[GW (G₀W₀@PBEsol)] Tl5Br4I [C2/m], +3% biaxial strain in the (001) plane, other dimensions held: calculated band gap = 3.25 eV
[r2SCAN+SOC] Mg2Pd3Pt [Cmmm], +0.75% biaxial strain in the (001) plane: atomic volume = 15.5 Å3/atom
[r2SCAN+rVV10] GeMnSe4 [P2/m], spins alternating (001) planes: net magnetization = 0.00 μ_B/atom
[HSEsol] Bi2CdRb2Sr [P-4m2]: calculated band gap = 0.51 eV
[r2SCAN+D3(BJ)] Bi2GaS6Sb [R3m], at 1.5 GPa: CBM effective mass = 0.28 m_0
[SevenNet-0+D3(BJ) (machine-learned potential)] Bi3O2Se3 [I4/mmm] (remark: without LO-TO splitting): maximum zone-center phonon frequency (no LO-TO splitting) = 402 1/cm
[r²SCAN] C3Cr2Ta2Ti2 [C2/m]: calculated band gap = 0.00 eV
[r²SCAN] HgNaPbSb [F-43m]: lattice parameter a = 7.696 Å, mass density = 8.050 g/cm3, mean NN distance = 3.333 Å
[evGW@r2SCAN] AgGaSO [P1], P1 order with 60% unlike pairs (remark: doubtful: a label or description may not fit the structure that was computed): calculated band gap = 2.11 eV
[PBEsol] TiRu8 [I4/mmm]: electronic DOS in a window of about ±0.2 eV centered on the Fermi energy = 1.089 states/eV per atom
[PET-MAD-S 1.6 (machine-learned potential)] BiGa2Sb [P-4m2], P-4m2 order with 33% unlike pairs: E_rel (reference: P-4m2 ordering, 17% unlike pairs) = 1.428 meV atom⁻¹
[PBEsol] Al4Co5Fe [P4/mmm], at 5 GPa: lattice parameter a = 2.801 Å, c-axis length = 13.97 Å, mass density = 6.945 g/cm3, mean NN distance = 2.416 Å
[PBEsol] GeO3Zr [P4mm]: median of the energy distribution of optical transitions = 6.080 eV
[MACE-MPA-0 (machine-learned potential)] Nb5Ru [P4/mmm]: B0 = 214 GPa
[HSE06] Au4MnSe4 [I-42m]: calculated band gap = 0.00 eV
[HSE06] Ge3PbTe4 [R3m]: calculated band gap = 0.87 eV